Computed values

With r2SCAN, we obtain for the (010) facet of Al5Rh6Hf (space group Cmmm) (6.3 Å thick film) (remark: doubtful) a density of states within about 0.2 eV of the Fermi level of 0.686 states/eV per atom.